{"formula": "NiAs2O6", "sg": "#162", "case": "ε_biax = +2% in the (0001) plane, all other strains zero", "xc": "GGA-PBE", "total magnetic moment per atom [μ_B/atom]": 0.22}
{"formula": "Ti2NbVO8", "sg": "#47", "xc": "GGA-PBE", "total magnetic moment per atom [μ_B/atom]": 0.14}
{"formula": "Ni6GaAl", "sg": "#123", "case": "at 3 gigapascals", "xc": "GGA-PBEsol", "total magnetic moment per atom [μ_B/atom]": 0.17}
{"formula": "Co2NiCu", "sg": "Pmm2", "case": "-2.4% biaxial strain in the (001) plane", "xc": "GGA-PBEsol", "total magnetic moment per atom [μ_B/atom]": 0.93}
{"formula": "LiPtFeF6", "sg": "#163", "xc": "r²SCAN", "total magnetic moment per atom [μ_B/atom]": 0.33}
{"formula": "HfZrVSe6", "case": "sheet, +1% biaxial strain in its plane", "xc": "GGA-PBEsol", "total magnetic moment per atom [μ_B/atom]": 0.22}
{"formula": "double perovskite Ba2MnMoO6", "xc": "GGA-PBEsol", "total magnetic moment per atom [μ_B/atom]": 0.36}
{"formula": "MgLa2MoO6", "sg": "#148", "xc": "r²SCAN", "total magnetic moment per atom [μ_B/atom]": 0.20}
{"formula": "HfV3O8", "sg": "#47", "xc": "BLYP", "total magnetic moment per atom [μ_B/atom]": 0.25}
{"formula": "Cr2CoGa", "sg": "#225", "case": "at 1.5 gigapascals", "xc": "RPBE", "total magnetic moment per atom [μ_B/atom]": 1.48}
{"formula": "L10 MnPd", "sg": "#123", "xc": "r²SCAN", "remark": "not the ground state", "total magnetic moment per atom [μ_B/atom]": 2.29}
{"formula": "YBaCuFeO5", "sg": "#99", "xc": "GGA-PBEsol", "total magnetic moment per atom [μ_B/atom]": 0.49}
{"formula": "HFeS2", "sg": "#58", "xc": "TPSS", "total magnetic moment per atom [μ_B/atom]": 0.22}
{"formula": "Mn2SeTe", "sg": "#115", "xc": "GGA-PBE", "remark": "not the ground state", "total magnetic moment per atom [μ_B/atom]": 2.49}
{"formula": "CuCrTiSe4", "sg": "Ima2", "xc": "GGA-PBEsol", "total magnetic moment per atom [μ_B/atom]": 0.42}
{"formula": "WMoIr2Co4", "sg": "Amm2", "xc": "PW91", "total magnetic moment per atom [μ_B/atom]": 0.19}
{"formula": "cubic Rb2MnF6", "xc": "AM05", "total magnetic moment per atom [μ_B/atom]": 0.33}
{"formula": "CdMnS2", "sg": "#8", "case": "-1.2% [100] uniaxial strain", "xc": "LDA", "total magnetic moment per atom [μ_B/atom]": 0.00}
{"formula": "MgMn9Zn2O16", "sg": "#5", "xc": "r²SCAN", "total magnetic moment per atom [μ_B/atom]": 0.18}
{"formula": "ZrCrN2", "sg": "P4/mmm", "xc": "MS2", "total magnetic moment per atom [μ_B/atom]": 0.65}
{"formula": "Ba2CuS3", "sg": "#174", "xc": "GGA-PBE", "total magnetic moment per atom [μ_B/atom]": 0.16}
{"formula": "Bi2FeAlO6", "sg": "#146", "case": "ε_biax = +1.5% in the (0001) plane, all other strains zero", "xc": "LDA", "total magnetic moment per atom [μ_B/atom]": 0.50}
{"formula": "Ni3Cu7Sn3", "sg": "P63", "xc": "GGA-PBE", "total magnetic moment per atom [μ_B/atom]": 0.00}
{"formula": "Mn2FeCo3Ni6", "sg": "Pmm2", "case": "+0.8% biaxial strain in the (001) plane", "xc": "GGA-PBE", "total magnetic moment per atom [μ_B/atom]": 1.42}
{"formula": "V2SSe3", "sg": "#156", "case": "ε_biax = +2% in the (0001) plane, all other strains zero", "xc": "PBE+D3(BJ)", "total magnetic moment per atom [μ_B/atom]": 0.28}
{"formula": "BaFe2Te3", "sg": "#63", "xc": "LDA", "total magnetic moment per atom [μ_B/atom]": 0.78}
{"formula": "AgFeBO3", "sg": "#2", "xc": "PBE+U", "total magnetic moment per atom [μ_B/atom]": 0.00}
{"formula": "MnPtNi2", "sg": "#25", "case": "(001) biaxial strain, ε = +1%", "xc": "GGA-PBEsol", "total magnetic moment per atom [μ_B/atom]": 1.27}
{"formula": "Ag3CdNiSe4", "sg": "#215", "xc": "GGA-PBE", "total magnetic moment per atom [μ_B/atom]": 0.12}
{"formula": "FeTa2O6", "sg": "P42/mnm", "case": "spins alternating (001) planes", "xc": "PBEsol+U", "total magnetic moment per atom [μ_B/atom]": 0.00}
{"formula": "La2MnVO6", "sg": "#123", "xc": "rSCAN", "total magnetic moment per atom [μ_B/atom]": 0.60}
{"formula": "CrNbO4", "sg": "Cmmm", "case": "spins alternating (110) planes", "xc": "r²SCAN", "total magnetic moment per atom [μ_B/atom]": 0.00}